DFT results

With r2SCAN+rVV10, we obtain for Cl1 Cs2 Cu1 I5 Mn1 [Fmm2] (remark: doubtful) an average electron effective mass of 0.43 m_0.
Calculations on As1 H2 Li4 P1 Sr2 [Amm2] with r2SCAN yield an average electron effective mass of 0.82 m_0.
Calculations on a two-dimensional structure of C$_3$NH$_5$Br [P$\bar{1}$] (layer number N = 1) with r2SCAN+D3(BJ) (remark: doubtful) yield an average electron effective mass of 2.25 m_0.
With r2SCAN+D3(BJ)-ATM, we obtain for Mg2ZnV2O8 [C2/m] (remark: doubtful) an average electron effective mass of 4.35 m_0.